DFT results

Formula & Case & Functional & Remark & log10 of the equilibrium fractional coverage by the intact molecule at 250 °C, ignoring reactions \\
\hline
model SiOCH: methylated a-SiO2, 2.8 Si-CH3 nm⁻², 1.4 OH nm⁻² & dicarbonyl(cyclopentadienyl)(ethyl)ruthenium adsorbed on a full inhibitor layer of acetic acid (bound by AcOH + OH* → C2H3O2* + H2O; 0.7 per nm²), 10 Pa gas pressure, 1.45 nm² cell & transition-state theory on r2SCAN+rVV10 & not checked against measurements; one patch of a glass that a learned potential made; the slab may have a lower form; with estimated vibrations & -9.1 \\